DFT results

Formula & Symmetry & Functional & Remark & Mean atomic volume [Å^3/atom] \\
\hline
TaRuNiAl & P4mm & SevenNet-0 (machine-learned potential) & doubtful: it relaxed to a cell whose proportions differ from the given one's by over 8% & 14.4 \\